Computed values

compound	space group	theory	result
Na2Co(SeO4)2·2H2O	P-1	r2SCAN+U	total magnetic moment per atom 0.0 μB per atom
Y3Pt4In4	Immm	PBE	bulk modulus B 100 GPa
Mg3Au2In4	I4/mmm	PBE	mass density 7.59 g/cm3; energy relative to competing phases 12 meV/atom; E_coh per atom 2.50 eV per atom; total DOS at the Fermi energy 0.41 per eV per atom
Ca2CO4	Fddd	HSE06	calculated energy band gap 6.2 eV
AsTeCl	P63mc	HSE06+D3	total magnetic moment per atom 0.0 μB per atom
BaTiO3	Cmc21	r2SCAN+U	total magnetic moment per atom 0.0 μB per atom
Sr2GdRuO6	I4/m	r2SCAN	volume per atom 14 Å³ per atom
CrRh2O6	P42/mnm	r2SCAN	mass density 6.48 g/cm3; energy relative to competing phases -1 meV/atom; E_coh per atom 4.86 eV per atom; total DOS at the Fermi energy 0.23 per eV per atom